Simulation summary

[N12] LiAgSc2Se3Te in P1 (remark: doubtful: it includes the strain energy of another functional's geometry): formation energy = -0.96 eV per atom